Calculated properties

Compound & System & Functional & Remark & Result \\
\hline
amorphous Si$_{3}$N$_{4}$ slab bearing 4.3 NH$_{2}$ and 4.3 NH per square nanometer of surface & etch step (*N)2(*NH)Si(NH2) + H2O(g) → (*N)(*NH)Si(NH2)(OH) + *NH (H2O breaking the Si-N back bond (to *N)), at the Si that starts bonded to N at 1.71, N at 1.71, N at 1.81 and N at 1.85 Å, whose 1.85 Å bond breaks, 1.16 nm² cell & transition-state theory on rev-vdW-DF2//r2SCAN+rVV10 & r2SCAN+rVV10 missed its lab check on barriers; a higher saddle may lie on the way; its edge-sharing tetrahedra may be unusually reactive; one patch of a glass that a learned potential made; one site of one small amorphous model; the surface is metastable, as it has a lower form & log10(r/s⁻¹) for barrier crossing per vacant site from the gas at 1 Torr and 25 °C -12.8; log10(r/s⁻¹) for barrier crossing per vacant site from the gas at 1 Torr and 250 °C -6.8; log10(r/s⁻¹) for barrier crossing per vacant site from the gas at 1 Torr and 600 °C -3.5; log10 of the elementary-step rate constant in s⁻¹ from the adsorbed state at T = 25 °C -12.1; log10 of the elementary-step rate constant in s⁻¹ from the adsorbed state at T = 250 °C -1.9; log10 of the elementary-step rate constant in s⁻¹ from the adsorbed state at T = 600 °C 3.5 \\
a-Al$_{2}$O$_{3}$ with an OH site density of 7.2 sites/nm² & reaction CoCp(CO)2 → Co(C5H5)(CO)* + CO (CoCp(CO)2 = dicarbonyl(cyclopentadienyl)cobalt), 1.11 nm² cell, gas at 10 Pa & transition-state theory on HSE06-D3(BJ)//r2SCAN+rVV10 & r2SCAN+rVV10 missed its lab check on sticking probabilities; includes a surface proton's move; its electronic state is in doubt; one patch of a glass that a learned potential made; the slab has a lower form; with estimated vibrations & log₁₀ of the net reaction rate per surface site (s⁻¹) at 150 °C, side reactions ignored -6.1; log₁₀ of the net reaction rate per surface site (s⁻¹) at 250 °C, side reactions ignored -5.0; log₁₀ of the net reaction rate per surface site (s⁻¹) at 350 °C, side reactions ignored -4.2; log₁₀ of the net reaction rate per surface site (s⁻¹) at 450 °C, side reactions ignored -3.6 \\
B4 zinc oxide & oxygen-site vacancy (VO), net spin 1 μB at charge +1 and 0 μB at charge 0 & DD-r2SCAN & one charge is never the lowest (negative U); such barriers missed their lab check, and real ones can be far lower & Marcus barrier for conduction-band electron capture by the +1 charge state 0.01 eV; classical hole capture barrier at charge 0 from the configuration coordinate diagram 0.17 eV; hole capture barrier from Marcus theory (initial charge state 0) 0.12 eV \\
gaseous YCl3(AsH3)⁻ & doublet, anion of: (arsine)trichloroyttrium & ωB97X-D3(BJ) & - & q$_{Hirshfeld}$(Y) 0.23 e; lowest net atomic charge on Cl from Hirshfeld population analysis -0.41 e; most positive chlorine Hirshfeld atomic charge -0.39 e; Hirshfeld charge on the arsine ligand -0.05 e; Hirshfeld spin population ρ$_{spin}$(Y) 0.69; Hirshfeld spin population per Cl atom 0.02 \\